r²SCAN run on amorphous InGaZnO4, In atom (bonded to 6 O; 2.93 Å from the defect) at interstitial H (charge +1; as a hydroxyl; nearest metals Ga at 2.3 Å, Zn at 2.6 Å, In at 2.8 Å, In at 2.9 Å and In at 3.0 Å) (remark: such values missed their lab check, which had only other elements; a learned potential made the glass; includes a lasting rearrangement of the glass) finished: quadrupole coupling constant C_Q of ¹¹⁵In = -144 MHz, ηQ = 0.76